- uncovered Ru(0001) compared with a SiOCH surrogate, methylated amorphous SiO2 carrying 2.8 Si-bound CH3 and 1.4 OH per nm², initial uptake of RuO4 after the inhibitor 3-hexyne (100 Pa; a full layer wherever it stays), precursor at 10 Pa: transition-state theory on rev-vdW-DF2//r2SCAN+rVV10 (no better than guessing on published processes) (remark: this method missed its lab check on sticking probabilities; first steps on ideal surfaces, not a film's selectivity; one patch of a glass that a learned potential made; the slab may have a lower form; this approach missed its lab check on selectivity; uptake on Ru(0001) is rough; uptake on SiOCH may be too low) log10 of the uptake rate on Ru(0001) over that on SiOCH (150 °C) 13.7, log10 of the uptake rate on Ru(0001) over that on SiOCH (250 °C) 11.9, log10 of the uptake rate on Ru(0001) over that on SiOCH (350 °C) 10.4